Calculated properties

Compound	Space group	System	Method	Formation energy [eV/atom]	experiment
Hf2ZrTiN4	R-3m	-	r2SCAN	-1.90	-
ScC	Pmmn	-	r2SCAN	-0.57	-
Ca₂AlGeO₆	Fm3̄m, no. 225	-	r2SCAN+rVV10	-2.74	-
Ta2V4O9	P-3c1	-	r2SCANh	-2.81	-
Rb₆Cr₇Te₁₀	Amm2, no. 38	-	r2SCAN	-0.71	-
full-Heusler Mn₂TiSi	-	-	r2SCAN	-0.40	-
BeS	P6₃mc, no. 186	-	r2SCAN	-1.22	BeS (F-43m): formation enthalpy = -56.1 kcal/mol, or -1.22 eV/atom (298 K)
Sr₂PdO₃	Pmma, no. 51	NSP calculation	r2SCAN	-2.28	-
Co₃Ni₄Zn	I4/mmm, no. 139	-	r2SCAN	-0.02	-
K₃CuMg₂Si₂O₈	Pca2₁, no. 29	-	r2SCAN+rVV10	-2.52	-
chalcopyrite GaAlP₂	-	-	r2SCAN	-0.63	-
Sc₇Ti₂TaN₁₀	P1̄, no. 2	-	r2SCAN	-2.07	-